First-principles data

With r²SCAN, we obtain for HoNiGa$_{2}$ (Cmcm) an optical absorption per unit volume of a small spherical particle in water between 400 and 700 nm of 16 μm²/μm³ and an optical absorption per unit volume of a small spherical particle in water between 700 and 1350 nm of 5.0 μm²/μm³.

With r²SCAN, we obtain for Mg$_{4}$Pd$_{5}$In (P4/mmm) an optical absorption per unit volume of a small spherical particle in water between 400 and 700 nm of 35 μm²/μm³ and an optical absorption per unit volume of a small spherical particle in water between 700 and 1350 nm of 2.6 μm²/μm³.

With r²SCAN, we obtain for ordered MgIn$_{0.5}$Al$_{0.5}$ (I4/mmm) an optical absorption per unit volume of a small spherical particle in water between 400 and 700 nm of 5.0 μm²/μm³ and an optical absorption per unit volume of a small spherical particle in water between 700 and 1350 nm of 3.0 μm²/μm³.

With r²SCAN, we obtain for Pd$_{2}$Au (I4/mmm) an optical absorption per unit volume of a small spherical particle in water between 400 and 700 nm of 19 μm²/μm³ and an optical absorption per unit volume of a small spherical particle in water between 700 and 1350 nm of 3.8 μm²/μm³.